Calculated properties

HSE06 hybrid DFT run on SiO2/Si(110), added B atom (bonded to 3 O at 1.35 to 1.36 Å; 4.1 Å into the amorphous SiO2 from the interface) at a Si dangling bond (backed by three O) with B in place of the Si (charge 0; 4.1 Å into the amorphous SiO2 from the interface) in a stack (remark: one small model of the interface) finished: IAO partial charge on B in the ground state = 0.73 e